| Crystal | Symmetry | Theory | D(E) averaged from about 0.2 eV below to about 0.2 eV above EF [states/eV per atom] | avg. Fermi velocity vF [10⁵ m/s] | Near-EF spin polarization [%] | Highest spin magnetic moment among all atomic sites [μB] |
|---|---|---|---|---|---|---|
| VRuPtAu | Pmmm, no. 47 | SOGGA | 0.984 | 2.741 | 47.79 | 0.815 |